Computed values

[PET-OMat-S (machine-learned potential)] Zn4Cd3S3Te4 (R3m): modulus of rigidity (Hill average) = 17.56 GPa, isotropic Young's modulus in the Voigt–Reuss–Hill (VRH) scheme = 46.49 GPa, elastic stiffness c11 = 67.06 GPa, elastic stiffness c12 = 30.79 GPa, elastic stiffness c13 = 28.31 GPa, elastic stiffness c33 = 89.33 GPa
[PET-OMat-S (machine-learned potential)] Ga3AlBP5 (R3m): modulus of rigidity (Hill average) = 52.63 GPa, isotropic Young's modulus in the Voigt–Reuss–Hill (VRH) scheme = 131.1 GPa, elastic stiffness c11 = 154.5 GPa, elastic stiffness c12 = 50.31 GPa, elastic stiffness c13 = 42.21 GPa, elastic stiffness c33 = 196.3 GPa
[MACE-MPA-0 (machine-learned potential)] InAl2Fe9 (P-3m1): modulus of rigidity (Hill average) = 40.61 GPa, isotropic Young's modulus in the Voigt–Reuss–Hill (VRH) scheme = 111.1 GPa, elastic stiffness c11 = 250.9 GPa, elastic stiffness c12 = 102.0 GPa, elastic stiffness c13 = 70.13 GPa, elastic stiffness c33 = 276.9 GPa
[GGA-PBEsol] MoSrTeO6 (P312), same cell size and shape as SrMnTeO6: modulus of rigidity (Hill average) = 29.67 GPa, isotropic Young's modulus in the Voigt–Reuss–Hill (VRH) scheme = 83.24 GPa, elastic stiffness c11 = 246.7 GPa, elastic stiffness c12 = 193.8 GPa, elastic stiffness c13 = 95.09 GPa